HSE06 gives the (010) facet of Rb<sub>2</sub>P<sub>2</sub>MnS<sub>6</sub> (P2<sub>1</sub>/c) (18.3 Å film) a mean distance to the nearest neighbour of 2.322 Å, a distance between the film's outermost nuclei of 16.68 Å and a shortest distance between two atoms of 2.010 Å.
r2SCAN gives the (11-20) facet of Ag<sub>6</sub>Al (R-3) (3.8 Å film) a mean distance to the nearest neighbour of 2.743 Å, a distance between the film's outermost nuclei of 2.966 Å and a shortest distance between two atoms of 2.731 Å.
r2SCAN gives the (100) facet of Rb<sub>2</sub>PtTe<sub>2</sub> (Immm) (8.0 Å film) a mean distance to the nearest neighbour of 2.975 Å, a distance between the film's outermost nuclei of 6.392 Å and a shortest distance between two atoms of 2.542 Å.
PBEsol gives the (100) facet of MgMnSi (P4/nmm) (3.8 Å film) a mean distance to the nearest neighbour of 2.449 Å, a distance between the film's outermost nuclei of 2.117 Å and a shortest distance between two atoms of 2.329 Å.
r2SCAN gives the (010) surface of Ti2TaRu3 (Cmmm) (6.5 Å film) a mean distance to the nearest neighbour of 2.641 Å, a distance between the film's outermost nuclei of 4.481 Å and a shortest distance between two atoms of 2.591 Å.
r2SCAN predicts that the (010) facet of BaPd<sub>2</sub>Al<sub>5</sub> (Immm) (14.6 Å film) has a mean distance to the nearest neighbour of 2.601 Å, a distance between the film's outermost nuclei of 13.31 Å and a shortest distance between two atoms of 2.363 Å.
r2SCAN gives the (110) facet of Fe<sub>2</sub>Pt<sub>3</sub>Ni (P4/mmm) (5.7 Å film) a mean distance to the nearest neighbour of 2.605 Å, a distance between the film's outermost nuclei of 3.808 Å and a shortest distance between two atoms of 2.558 Å.
r2SCAN gives the (10-11) facet of Ti<sub>6</sub>Co<sub>7</sub> (R-3m) (12.1 Å film) (remark: doubtful) a mean distance to the nearest neighbour of 2.472 Å, a distance between the film's outermost nuclei of 11.51 Å and a shortest distance between two atoms of 2.315 Å.
r2SCAN gives the (100) facet of Ta<sub>6</sub>Nb<sub>5</sub> (C2/m) (5.9 Å film) a mean distance to the nearest neighbour of 2.690 Å, a distance between the film's outermost nuclei of 5.039 Å and a shortest distance between two atoms of 2.604 Å.
PBEsol predicts that a slab model of the (10-10) surface of Y<sub>4</sub>PdZn<sub>2</sub>Al (about 7 Å thick ({211} on the underlying cubic axes), with In for the outermost Al) has a mean distance to the nearest neighbour of 2.910 Å, a height between the outermost atoms of 5.998 Å and a distance from a replaced site to the nearest atom of the rest of the film of 3.113 Å.
HSE06+D3 predicts that a freestanding sheet of ZrPtSSe<sub>3</sub> (Cm) (1 layer) has a mean distance to the nearest neighbour of 2.488 Å, a height between the outermost atoms of 3.236 Å, a lattice constant a of 3.679 Å and a lattice constant b of 6.098 Å.
r2SCAN gives the (100) surface of Sc2FeAl4Ge2 (I4/mmm) (4.0 Å film) a mean distance to the nearest neighbour of 2.583 Å, a distance between the film's outermost nuclei of 2.610 Å and a shortest distance between two atoms of 2.470 Å.